Computed values

1. CF$_{2}$CO/Ru(0001) adsorption system: RPBE//rev-vdW-DF2 (remark: the same calculation in rev-vdW-DF2 missed its lab check on binding energies) adsorption Gibbs free energy ΔG$_{ads}$(T, p) at T = 200 °C and p = 10 Pa, harmonic approximation -0.78 eV, adsorption Gibbs free energy ΔG$_{ads}$(T, p) at T = 300 °C and p = 10 Pa, harmonic approximation -0.49 eV, adsorption Gibbs free energy ΔG$_{ads}$(T, p) at T = 400 °C and p = 10 Pa, harmonic approximation -0.20 eV
2. gas-phase dissociation SnCl3(SMe)⁻ → SnCl3⁻ + SMe: ωB97M-V//ωB97X-D3(BJ) (remark: not checked against measurements) energy of dissociation at 0 K 0.76 eV
3. interstitial hydrogen at the (103)/[010] symmetric tilt boundary in MoSi$_{2}$ (C11b structure), A = 0.99 nm² per solute: RPBE (remark: not checked against measurements) lowest segregation energy relative to an interstitial site in bulk MoSi$_{2}$ (negative = favored) -0.02 eV
4. amorphous InGaZnO$_{4}$ (a-InGaZnO$_{4}$), In atom (bonded to 5 O; to 6 O without the defect; 2.45 Å from the defect) at an O vacancy holding one H (charge +1; as H on metal; the missing O was bonded to 1 In, 1 Ga and 1 Zn; nearest metals Zn at 2.0 Å, Ga at 2.0 Å, In at 2.5 Å, Ga at 2.7 Å and Ga at 3.1 Å): r2SCAN (remark: such values missed their lab check, which had only other elements; a learned potential made the glass) ¹¹⁵In nuclear quadrupole coupling constant (C_Q) 249 MHz, EFG tensor asymmetry 0.27
5. bare rutile SnO2(110), reaction Sn* + HfCl4(g) → [1 Hf in Sn's place]* + SnCl4(g) at a top Sn atom (originally bonded to 5 O), 1.29 nm² cell: r²SCAN+rVV10 (remark: not checked against measurements; sensitive to the slab's thickness) ΔE of the conversion reaction -0.98 eV
6. amorphous indium gallium zinc oxide with an atomic ratio of In:Ga:Zn = 3:1:2, O atom (bonded to 2 In and 2 Zn; 3.57 Å from the defect) at interstitial H (charge -1; as H on metal; nearest metals Ga at 1.6 Å, Zn at 2.1 Å, In at 3.1 Å, Zn at 3.2 Å and In at 3.3 Å): LAK on r²SCAN geometries (remark: such values missed their lab check; a learned potential made the glass; usually not the lowest form at this charge; includes a lasting rearrangement of the glass) C_Q(¹⁷O) 2.43 MHz
7. gas-phase reaction [Sc(nPr)3]2 → 2 Sc(nPr)3: a collision-limit estimate on ωB97M-V//PBE0-D3(BJ) (remark: not checked against measurements) upper limit of log10 k∞ (k∞ in s⁻¹) at 200 °C -2.1, upper limit of log10 k∞ (k∞ in s⁻¹) at 300 °C 1.6, upper limit of log10 k∞ (k∞ in s⁻¹) at 400 °C 4.3
8. the gas-phase dissociative electron attachment e⁻ + MoCl5(NHtBu) → MoCl4(NHtBu)⁻ + Cl: PBE0-D3(BJ)//ωB97X-D3(BJ) (remark: not checked against measurements; the neutral has a lower form) thermochemical threshold at 0 K -2.37 eV
9. monoclinic (P21/c) HfO2 with Sr on 6.25% of the cation sites and compensating vacancies on 3.12% of the O sites, clamped to the polar phase's (001) plane at -2% biaxial strain, in its own lowest orientation, one quasi-random Hf30Sr2O62 cell: PBEsol (remark: not checked against measurements) shortest lattice parameter of the pseudocubic cell 4.922 angstrom, intermediate pseudocubic lattice parameter 5.149 angstrom, maximum pseudocubic lattice parameter 5.384 angstrom
10. cyclopentadienyl (Cp) adlayer on Rh(211), simulation cell of 1.78 nm² in the surface plane: rev-vdW-DF2 (remark: a forced packing, past saturation) Φ at 5.1 adsorbates per nm² 4.27 eV, mean atoms-in-molecules (Bader) net charge per adsorbate at 5.1 per square nanometre -0.25 e
11. cluster of 5 Ta atoms on Mo(110), minimum-energy configuration found, non-reacted with the surface: r²SCAN+rVV10 (remark: this method missed its lab check) energy gain per atom on clustering of isolated adatoms (positive if clustering is favourable) 0.64 eV, adatom detachment energy (one atom, final state an isolated adatom) 0.61 eV, E/atom above the bulk metal 0.59 eV, binding energy per atom relative to free atoms (positive = bound) 7.72 eV, fragmentation energy into adsorbed clusters of 3 and 2 atoms 1.13 eV
12. polar orthorhombic (Pca21) ZrO2 with Co on 6.25% of the cation sites and compensating vacancies on 3.12% of the O sites, stress-free, one quasi-random Zr30Co2O62 cell, uniform polarization reversal with the polar and spacer layers swapping roles: r²SCAN+rVV10 (remark: this method missed its lab check; real films switch at far lower fields) intrinsic coercive field for forward switching, from the steepest slope of the energy path 9.2 MV/cm, homogeneous-switching coercive field from the path's steepest slope, backward 3.9 MV/cm